Q: What does PBEsol+DMFT give for Hf₄RuRh in P4/mmm, no. 123?
A: The calculated band gap E_g is 0.00 eV.

Q: What does SCAN0 give for C₆H₉N₃Se₂ in P2₁, no. 4?
A: The calculated band gap E_g is 2.95 eV.

Task: estimate the PBE0-1/3 result for MgBeZn₄Se₆ in P3m1, no. 156.
Answer: calculated band gap E_g 3.99 eV

Task: estimate the DFT (PBEsol) result for MnCrP₂ in P6₃/mmc, no. 194 (on the lattice of MnWP2).
Answer: calculated band gap E_g 0.00 eV

Task: estimate the hybrid DFT (HSE06) result for Ba2FeF6 in I4/mmm (spins alternating (110) planes).
Answer: calculated band gap E_g 4.28 eV

Task: estimate the DFT (r2SCAN) result for Nb₂BiO₆ in C2/m, no. 12.
Answer: calculated band gap E_g 0.00 eV

Q: What does DFT (r2SCAN) give for cubic PuAl₃ (+4.5% biaxial strain in the (001) plane, other dimensions held)?
A: The calculated band gap E_g is 0.00 eV.

Q: What does hybrid DFT (HSE06) give for LuOH in R3̄m, no. 166?
A: The calculated band gap E_g is 4.02 eV.

Task: estimate the hybrid DFT (HSE06) result for Y₂TiCoSi₂ in P4̄m2, no. 115.
Answer: calculated band gap E_g 0.00 eV

Q: What does DFT (PBEsol) give for ordered Zr₀.₇₅Ti₀.₂₅O₂ in I4̄2m, no. 121 (+1.6% biaxial strain in the (001) plane)?
A: The calculated band gap E_g is 3.28 eV.

Q: What does hybrid DFT (HSE06) give for Hf3Ga2 in P4/mbm?
A: The calculated band gap E_g is 0.00 eV.

Q: What does hybrid DFT (HSE06) give for RuPt2Ni2Ga5 in P4mm (at 6 GPa)?
A: The calculated band gap E_g is 0.00 eV.